Simulation summary

Within LAK on r2SCAN geometries, an H atom (neighbours Ga at 1.54 Å (which has 3 O); nearest O at 2.39 and 2.78 Å) at an O vacancy holding one H (charge -1; as H on metal; the missing O was bonded to 1 In and 2 Ga; nearest metals Ga at 1.5 Å, Zn at 1.6 Å, Zn at 2.3 Å, Ga at 2.5 Å and Ga at 3.0 Å) in InGaZnO<sub>4</sub> (amorphous) (remark: such values missed their lab check, which had only other elements; a learned potential made the glass; metals trap two of the electrons, and in HSE06 such forms are almost never as stable as charge +1) is found to have a nuclear quadrupole coupling constant C_Q of ²H of 0.081 MHz and an electric-field-gradient (EFG) asymmetry η of 0.09.

An iridium interstitial defect in silicon (Si) (charge 0, spin 1/2, about Cs symmetry, nucleus: Si with 4 Si at 2.33 to 2.37 Å, 2.33 Å from the atom with the most spin) was studied in DD-PBE0 on HSE06 geometries (remark: the isotropic part lacks core polarization), where its ²⁹Si a<sub>iso</sub> equals 8.00 MHz and its ²⁹Si anisotropic hyperfine parameter b (with A∥ = a + 2b) equals 0.46 MHz.